DFT results

At the optB88-vdW//rev-vdW-DF2 level, the decomposition of surface-bound H₂O to surface-bound OH and H on Ru(0001) with 11.8 coadsorbed F atoms per nm² (surface cell area 1.02 nm²) (remark: the same calculation in rev-vdW-DF2 missed its lab check on clean surfaces' barriers; the barrier may be too high, as the path starts above the reactants' lowest state) shows a forward activation barrier from the adsorbed reactant of 2.40 eV, an Ea,rev (from separately adsorbed products) of 0.75 eV, a TS energy vs. gas-phase reactant of 0.93 eV and a TS energy shift, covered minus clean surface, gas-referenced of 0.70 eV.

According to RPBE//rev-vdW-DF2, the cleavage reaction H₂O₂(a) → 2 OH(a) on the PF₃-covered Rh(111) facet (3.0 PF₃ per square nanometre) (surface cell area 1.01 nm²) has a forward activation barrier from the adsorbed reactant of 0.25 eV and an Ea,rev (from separately adsorbed products) of 2.60 eV.

At the rev-vdW-DF2 level, the elementary step CH₃NH₂* → CH₃* + NH₂* over Mo/Si-terminated MoSi₂(110) (tetragonal phase) (remark: this method missed its lab check) shows a forward activation barrier from the adsorbed reactant of 2.27 eV and a TS energy vs. gas-phase reactant of 0.90 eV.

According to rev-vdW-DF2, the surface reaction Ir(CH₂CHCH₂)₃_ads → Ir(CH₂CHCH₂)₂(CH₂CHCH)_ads + H_ads on Ir(211) with 7.7 × 10¹⁴ cm⁻² of preadsorbed CO (surface cell area 1.82 nm²) (remark: this method missed its lab check on clean surfaces' barriers) has a forward activation barrier from the adsorbed reactant of 0.74 eV and a TS energy shift, covered minus clean surface, gas-referenced of 3.59 eV.

At the RPBE//rev-vdW-DF2 level, the reaction AlI3* → AlI2* + I* on Al-terminated θ-CuAl2(001) precovered with 2.2 dmap per nm² (1.83 nm² cell, dmap: 1-dimethylamino-2-propoxide) (remark: the surface itself rearranges) shows a forward activation barrier from the adsorbed reactant of 0.14 eV.

According to optB88-vdW//rev-vdW-DF2, CH₂C(CH)CH* → CH₂CCH* + CH* on Al/Ru-terminated RuAl(110) (remark: the same calculation in rev-vdW-DF2 missed its lab check) has a forward activation barrier from the adsorbed reactant of 0.24 eV.

At the optB88-vdW//rev-vdW-DF2 level, the reaction Mo(PhMe)2* → Mo(cyclo[C(CH2)CHCHCHCHCH])(PhMe)* + H* on Mo(110) precovered with 1.1 PhMe per nm² (surface cell area 1.75 nm²) (remark: the same calculation in rev-vdW-DF2 missed its lab check on clean surfaces' barriers; the barrier may be far too high, as the path may not begin at the reactant's lowest pose) shows a forward activation barrier from the adsorbed reactant of 0.47 eV and a TS energy shift, covered minus clean surface, gas-referenced of 0.28 eV.

At the r2SCAN+rVV10//rev-vdW-DF2 level, the reaction CHOH* → COH* + H* on Al-terminated NiAl(100) (remark: the same calculation in rev-vdW-DF2 missed its lab check) shows a forward activation barrier from the adsorbed reactant of 1.49 eV.